DFT results

DFT-r2SCAN predicts that Zn2CsI5 (No. 5) has a bulk elastic modulus of 8 GPa.
SevenNet-l3i5 (machine-learned potential) gives CuNi4Sc (No. 216) a bulk elastic modulus of 197 GPa.
DFT-PBEsol predicts that Mo2Pb2NO5 (No. 123) has a bulk elastic modulus of 209 GPa.
DFT-r2SCAN predicts that La2Au6Si (P-3m1) has a bulk elastic modulus of 100 GPa.
SevenNet-l3i5 (machine-learned potential) predicts that SnCoCd2 (No. 194) has a bulk elastic modulus of 77 GPa.
rev-vdW-DF2 gives BiSF (No. 62) a bulk elastic modulus of 48 GPa.
DFT-r2SCAN gives BaVO3 (Cmmm) a bulk elastic modulus of 191 GPa.
DFT-PBEsol predicts that ZnLi3 (No. 225) has a bulk elastic modulus of 25 GPa.
PET-OMat-S (machine-learned potential) predicts that Au5AgP (P4/mmm) has a bulk elastic modulus of 111 GPa.
PET-OMat-S (machine-learned potential) gives NbHfO4 (No. 12) a bulk elastic modulus of 168 GPa.
SevenNet-0 (machine-learned potential) predicts that RbKNaAgF6 (F-43m) has a bulk elastic modulus of 31 GPa.
MACE-MPA-0 (machine-learned potential) gives CrTa11 (No. 65) a bulk elastic modulus of 209 GPa.
PET-MAD-S 1.6 (machine-learned potential) gives Bi3Zn2Mg2Rb (No. 166) a bulk elastic modulus of 28 GPa.
PET-OMat-S (machine-learned potential) gives RhPdMg4 (No. 65) a bulk elastic modulus of 61 GPa.
DFT-PBEsol gives Sc2Zr3Co2 (C2/m) a bulk elastic modulus of 100 GPa.
DFT-r2SCAN predicts that RhCr (No. 221) has a bulk elastic modulus of 195 GPa.
DFT-PBEsol gives ZnPd2CoSc4 (No. 166) a bulk elastic modulus of 113 GPa.
PET-OMat-S (machine-learned potential) gives Rh6ScHf3Y2 (No. 107) a bulk elastic modulus of 137 GPa.
SevenNet-0 (machine-learned potential) predicts that Pd3Cu5Ni (No. 44) has a bulk elastic modulus of 163 GPa.
PET-OMat-S (machine-learned potential) predicts that Al3Y2Si2 (No. 12) has a bulk elastic modulus of 82 GPa.
DFT-r2SCAN predicts that RbCN (Pmmn) has a bulk elastic modulus of 15 GPa.
PET-OMAD-S+D3(BJ) (machine-learned potential) gives ZnAg2GeSSe3 (No. 8) a bulk elastic modulus of 66 GPa.
PET-MAD-S 1.6 (machine-learned potential) predicts that Pd2IrGe4 (No. 2) has a bulk elastic modulus of 118 GPa.
DFT-PBEsol predicts that RbO4Cl (No. 137) has a bulk elastic modulus of 15 GPa. In experiments on RbO4Cl (Pnma), the bulk modulus is 17.1 GPa.